compound, space group, theory, median photon energy of the optical transitions [eV]
rhombohedral CaF6Si, #148, HSE06+BSE, 13.45